Simulation summary

* Fe2Ni3 (Immm, orthorhombic), (001)-oriented surface, film 12.6 angstroms in thickness: PBE surface formation energy 2.31 J/m2
* HgZnSe2O8 (Pm, monoclinic): PBEsol formation energy -0.75 eV per atom
* cubic AlP, (110)-oriented surface, film 13.6 angstroms in thickness: PBEsol electron affinity (EA) 4.72 eV
* TiPtSi2 (Pmn2_1, orthorhombic), (100)-oriented surface, film 3.5 angstroms in thickness: PBEsol average nearest-neighbor distance 2.391 Å, z_max − z_min of the slab's atomic positions 1.919 Å, shortest interatomic distance 2.354 Å
* wurtzite SiGe (P63mc): GFN1-xTB (tight binding) Hill shear modulus 38.18 GPa, Hill Young's modulus EH 98.08 GPa, elastic tensor component C11 133.5 GPa, elastic tensor component C12 52.33 GPa, elastic tensor component C13 39.84 GPa, elastic tensor component C33 151.7 GPa
* orthorhombic PtSi, (001)-oriented surface, film 6.0 angstroms in thickness: optB88-vdW D(E) averaged from about 0.2 eV below to about 0.2 eV above EF 0.535 states/eV per atom
* Fe2PCl (P4mm): LDA (remark: doubtful) D(E) averaged from about 0.2 eV below to about 0.2 eV above EF 0.716 states/eV per atom, mean Fermi speed 2.477 10⁵ m/s
* YAlSi (Cmcm), (110) surface, 3.7 Å film: PET-MAD-S 1.6 (machine-learned potential) surface formation energy 1.47 J/m2
* cuprostibite (Cu2Sb), (001)-oriented surface, film 12.3 angstroms in thickness: PBEsol (remark: doubtful: it includes the strain energy of another functional's geometry) surface formation energy 0.82 J/m2
* Si4Ge3C (P3m1): rSCAN (remark: doubtful: it includes the strain energy of another functional's geometry) formation energy 0.31 eV per atom
* ordered GaTe0.75Se0.25 (P3m1, trigonal), neutral vacant gallium site (site 2 of 4), 32-atom host supercell, chemical potentials taken from the elemental phases: PBE+D3(BJ) formation enthalpy 1.82 eV
* Cd2Ti3O8 (R-3m, rhombohedral): PBEsol average volume per atom 12.6 Å3/atom